Computed values

With r2SCAN, we obtain for a two-dimensional structure of Sn₄PtS₃Se₇ in Cm, No. 8 (2-layer slab) (remark: doubtful) an EA of 5.19 eV.
With HISS, we obtain for MgBeSn₂As₄(100) surface in I-4, No. 82 (slab thickness = 8.7 Å) an EA of 3.69 eV.
With HSE06, we obtain for CsZnI₃(001) surface in C2/m, No. 12 (slab thickness = 12.3 Å) an EA of 2.01 eV.
In experiments on SnTe (cubic, Fm-3m), the electron affinity is 4.5 eV (298 K). Calculations on cubic tin telluride(11-20) surface (slab thickness = 4.4 Å) with PBEsol yield an EA of 3.82 eV.